Computed values

Sr2SmIn (Fm-3m)
functional: WC
density of electronic states g(E) within roughly 0.2 eV on either side of the Fermi level: 3.437 states/eV per atom
average band velocity magnitude at E_F: 0.691 10⁵ m/s
spin polarization near the Fermi level: 82.72 %
largest single-site spin moment (m_max): 5.942 μ_B

Nb2CN (Pmmn, No. 59)
functional: PW91
density of electronic states g(E) within roughly 0.2 eV on either side of the Fermi level: 0.416 states/eV per atom

SiC (P63/mmc)
functional: RPBE+D3
density of electronic states g(E) within roughly 0.2 eV on either side of the Fermi level: 0.113 states/eV per atom
relative total energy (Cm phase taken as zero): 38.30 meV per atom

A15 CoV3, under biaxial strain of -0.8% in the (001) plane
functional: DFT-PBE
remark: doubtful
density of electronic states g(E) within roughly 0.2 eV on either side of the Fermi level: 0.759 states/eV per atom